crystal	space group	system	theory	remark	result
polar orthorhombic (Pca21) ZrO2 with La on 3.12% of the cation sites and F on 1.56% of the anion sites	-	stress-free, one quasi-random Zr31LaO63F cell	r²SCAN	-	mean static permittivity (at fixed strain) 26.3; static permittivity along the long axis a (at fixed strain) 22.1; static permittivity along b (at fixed strain) 28.4; static permittivity along the polar axis c (at fixed strain) 28.3
BuNH2 adsorbed on bare monoclinic WO3(001)	-	coverage 0.92 per nm², intact	r2SCAN+rVV10	-	net Bader charge on the adsorbate 0.16 e; vacuum level shift on adsorption -0.75 eV
Si–C bond cleavage by aqueous NH2O⁻ in the low-k organosilicate cluster model Si(OSiH3)3-CH3	-	3 further explicit waters, etchant at 1 mol/L, associative path	LC-ωPBE-D3(BJ)/SMD//B3LYP-D4	this method missed its lab check	Gibbs energy of the product complex relative to the separated reactants (25 °C) -83.1 kJ/mol
argon–thallium neutral-atom pair in isolation	-	lowest electronic state found, relative to the separate atoms	scalar-relativistic PBE0	not checked against measurements; lacks spin-orbit coupling, which matters here	interaction energy (1 Å apart) 172.4 eV; interaction energy (1.1 Å apart) 115.6 eV; interaction energy (1.2 Å apart) 78.90 eV; interaction energy (1.3 Å apart) 54.42 eV; interaction energy (1.4 Å apart) 37.80 eV; interaction energy (1.5 Å apart) 26.40 eV
hexagonal Si2Ta	P6_222	Ti substituting for Si	RPBE + defect scattering theory	not checked against measurements	residual resistivity in the dilute limit (averaged over directions) 42.9 μΩ cm per at.%
wurtzite GaN	P63mc	Cu on Ga's site, charge 0, spin 1, about Cs symmetry, nucleus: Cu with 4 N at 1.96 to 1.99 Å, part of the defect and with the most spin	PBEsol on HSE06 geometries	-	net spin on the atom (in its Voronoi cell) 0.700 electrons
*CHCHCHCHCC + *O → *CHCCHCHCC + *OH on Mo(110)	-	-	optB88-vdW//rev-vdW-DF2	not checked against measurements	reaction energy (each species adsorbed separately) 0.19 eV
the gas-phase dissociation RuOBr4 → RuOBr3 + Br	-	-	B2GP-PLYP-D3(BJ)//ωB97X-D3(BJ)	not checked against measurements	bond dissociation energy at 0 K 1.56 eV
β-Si3N4(0001) with 6.0 NH2 and 6.0 NH per nm²	-	reaction N-H* + SiMe2(NMe2)2 → N-SiMe2(NMe2)* + HNMe2 (first ligand exchange), 1.50 nm² cell	r2SCAN+rVV10	not checked against measurements	adsorption energy before reaction (negative if bound) -0.61 eV; reaction energy (from the separated reactants to the separated products) -0.38 eV; reaction energy (from the separated reactants to the separated products, at the best site found) -0.46 eV; reaction energy (from the separated reactants to the adsorbed products, before desorption) -0.73 eV; desorption energy of the gaseous product 0.34 eV
first transition state in the aqueous cleavage of the Ge-O bond of Ge(OH)3-OGe(OH)3 (a cluster model of GeO2) by two HF	-	3 further explicit waters, etchant at 1 mol/L, its parts already together, associative path; at this point: Ge-F forms and 2 H transfers	ωB97M-V/SMD//B3LYP-D4	-	Ge-O Wiberg bond order (bond to the leaving group) 0.68; intrinsic atomic orbital charge on the central Ge 1.76 e; intrinsic atomic orbital charge on the leaving O -0.92 e; Ge-F Wiberg bond order (forming bond) 0.18
rutile O2Sn	P4_2/mnm	Mg substituting for Sn, charge +1, spin 3/2, about Cs symmetry, nucleus: Sn with 6 O at 2.01 to 2.16 Å, 2.16 Å from the atom with the most spin, mean of 2 alike	HSE06	a lower, rearranged state exists; the ground state is unsure; the isotropic part lacks core polarization	isotropic ¹¹⁹Sn hyperfine coupling a 48.1 MHz; axial ¹¹⁹Sn hyperfine coupling b (A∥ = a + 2b) 1.80 MHz
H transfer from adsorbed acac to the Co(0001) surface to form adsorbed CH3C(O)CHC(CH2)O	-	acac: acetylacetonate	harmonic transition-state theory on rev-vdW-DF2	this method missed its lab check on barriers	log10 of the forward rate constant in s⁻¹ (200 °C) 5.8; log10 of the forward rate constant in s⁻¹ (300 °C) 7.1; log10 of the forward rate constant in s⁻¹ (400 °C) 8.1; log10 of the backward rate constant in s⁻¹ (300 °C, per site at unit coverages) 5.2
cubic BAs	F-43m	Ta on B's site	HSE06	-	distance from the Ta atom to its nearest neighbour, B (charge -1) 2.12 Å; displacement of the Ta atom from the lattice site (charge -1) 2.03 Å; distance from the Ta atom to its nearest neighbour, B (charge -2) 2.13 Å; displacement of the Ta atom from the lattice site (charge -2) 2.09 Å
a-Ga-Zn-O (Ga:Zn = 1:2) containing an O_i defect	-	at a site where it rests at charge 0 as a peroxide ion, with O bonded to Zn at 1.92 Å, Zn at 2.08 Å, and O bonded to Ga at 1.88 Å, Zn at 2.03 Å	HSE06 (relaxed in HSE06)	a learned potential made the glass; not checked against measurements, and a related check on crystals missed; the RPA puts such levels lower in energy; one site in one model; includes a lasting rearrangement of the glass	transition level below conduction band (0/-2) 1.37 eV
substitutional Zn impurity at a lattice site 1.8 Å beneath the (100) surface of Ir	-	-	RPBE on rescaled rev-vdW-DF2 geometries	the same calculation in rev-vdW-DF2 missed its lab check on pure metals; the real surface reconstructs, unlike this one	substitution energy (Zn taken from solid Zn, Ir returned to solid Ir) 0.04 eV; segregation energy (from the like site 3.8 Å deep, negative if this site is favored) 0.02 eV
cubic Cu	Fm-3m	-	PBEsol on rescaled r2SCAN geometries	-	bulk density of states at the Fermi level 0.295 states/(eV atom)
chlorinated monoclinic HfO2(-111) holding 2.3 terminal Cl atoms and 6.9 bridging Cl atoms per nm²	-	etch step *HfCl2 + HCl(g) → *HfCl2-Cl + H (on 1 O) (HCl splitting its H-Cl bond), at a site where one Hf atom starts bonded to O at 1.98, O at 2.03, O at 2.06, O at 2.17, O at 2.31, Cl at 2.42, Cl at 2.73 Å, 1.31 nm² cell	HSE06-D3(BJ)//r2SCAN+rVV10	not checked against measurements; includes the strain of a crowded layer	activation barrier (from the adsorbed state) 2.17 eV; transition-state energy (relative to the separated reactants) 1.85 eV; reverse barrier 0.19 eV; overall barrier (largest rise from any state to a later one) 2.17 eV
Ti(HN(CH3)2)(N(CH3)2)N adsorbed on N/Ti-terminated TiN(100)	-	-	rev-vdW-DF2	-	shortest bond from adsorbate Ti to surface N 1.97 Å; shortest bond from adsorbate Ti to surface Ti 2.77 Å; shortest bond from adsorbate N to surface Ti 1.93 Å; longest Ti-N bond length within the adsorbate 2.25 Å; longest C-N bond length within the adsorbate 1.48 Å
Re single atom + V_S(top) in free-standing 1H-TaS2 monolayer	-	at the transition state for passing through	rev-vdW-DF2	-	deformation energy of the sheet 3.73 eV
H3PO4-induced splitting of the Si–N bond in a water-solvated silicon nitride cluster (Si(NH2)2(OH)-N(SiH3)2)	-	3 further explicit waters, etchant at 1 mol/L, associative path	r2SCAN-D4/SMD//B3LYP-D4	this method missed its lab check	Gibbs energy of the reactant complex relative to the separated reactants (25 °C) -10.9 kJ/mol; Gibbs energy of the first transition state relative to the separated reactants (Si-O forms, 25 °C) -3.3 kJ/mol; Gibbs energy of the first intermediate relative to the separated reactants (adduct, 25 °C) -30.4 kJ/mol; Gibbs energy of the second transition state relative to the separated reactants (H transfer, 25 °C) -3.8 kJ/mol; Gibbs energy of the second intermediate relative to the separated reactants (adduct, 25 °C) -19.2 kJ/mol; Gibbs energy of the third transition state relative to the separated reactants (Si-N breaks, 25 °C) -14.8 kJ/mol
the gas-phase dissociative ionization e⁻ + W(C6H6)(CO)2 → W(C6H6)(CO)⁺ + CO + 2 e⁻	-	-	r2SCAN-D4//ωB97X-D3(BJ)	not checked against measurements	thermochemical threshold energy at 0 K 9.32 eV
cubic AlAs	F-43m	in tension along [100], other stresses relaxed	r²SCAN	-	strain energy (at 1% tensile strain) 0.6 meV/atom; strain energy (at 2.5% tensile strain) 3.7 meV/atom; strain energy (at 5% tensile strain) 15.2 meV/atom; strain energy (at 7.5% tensile strain) 34.7 meV/atom; strain energy (at 10% tensile strain) 62.4 meV/atom; strain energy (at 12.5% tensile strain) 98.5 meV/atom
reaction Ru(CH3C(CH2)CHC(CH2)CH2)(EtCp)* → Ru(EtCp)* + CH3C(CH2)CHC(CH2)CH2* on Ru(10-15)	-	-	r2SCAN+rVV10//rev-vdW-DF2	this method puts whole depositions too far uphill	reaction energy (each species adsorbed separately) -1.48 eV
zinc blende CSi	-	carbon divacancy, in its lowest form at each charge	HSE06	not checked against measurements	transition level above the valence band top at a hydrostatic volume change of -1.5% (+1/0) 1.825 eV; transition level above the valence band top at a hydrostatic volume change of +1.5% (+1/0) 1.796 eV; transition level above the valence band top at -2% biaxial strain in the (001) plane in the most favourable orientation (+1/0) 1.713 eV; transition level above the valence band top at +2% biaxial strain in the (001) plane in the most favourable orientation (+1/0) 1.541 eV; transition level above the valence band top at -1% strain under uniaxial stress along [110] in the most favourable orientation (+1/0) 1.743 eV; transition level above the valence band top at +1% strain under uniaxial stress along [110] in the most favourable orientation (+1/0) 1.779 eV